DFT results

Crystal; Symmetry; System; Theory; Remark; Vacuum work function [eV]
Nb6C5N; P-31m; (10-10) surface, 13.8 Å film; GGA-PBEsol; -; 4.18
AuPt3 (110); Pmmm, no. 47; 4.6 Å film; AM05; -; 5.62
Al2ZnAu8 (001); P-1, no. 2; 13.2 Å film; SOGGA; -; 4.93
TiCuSb; I4/mmm; (100) surface, 11.6 Å film; GGA-PBEsol; -; 4.43
Zn2Au3Ti (110); P4/mmm, no. 123; 4.3 Å film; PBEsol+SOC; -; 4.47
ZrAuIn; P63/mmc; (11-20) surface, 7.2 Å film; GGA-PBEsol; -; 4.33
cubic magnesium silicide (311); -; 11.4 Å film; N12; -; 3.42
tin arsenide; -; (10-10)-oriented film, about 10 Å thick; r2SCAN meta-GGA; -; 4.87
ReZrSe4; C2/m, no. 12; ultrathin sheet, 1 layer; DFT-LDA; -; 5.45
Pd3Te2 (010); Ibam, no. 72; 5.5 Å film; HSE12; -; 4.79
MnTaTe2; -; neutral Te-site vacancy (4-fold site) in a sheet, 32-atom cell; r2SCAN meta-GGA; doubtful; 4.45
Au5Ag4In2; Pbam; (010) surface, 9.3 Å film; r2SCAN meta-GGA; -; 4.46
In2Sc3Te6 (010); C2/m, no. 12; 12.3 Å film; HSE06 hybrid DFT; -; 5.23
PtCaP (11-20); P63/mmc, no. 194; 6.0 Å film; r2SCAN meta-GGA; -; 3.88
In2Mg2Ca3; -; (001)-oriented film, about 10 Å thick (on the ordered crystal's own axes); HSEsol; -; 2.51
RhTiGe (10-10); P63/mmc, no. 194; 11.2 Å film; r2SCAN+D3(BJ); -; 4.89